* InF3 [Pm-3m], -1.2% biaxial strain in the (001) plane: TASK mean electron mass 0.47 electron masses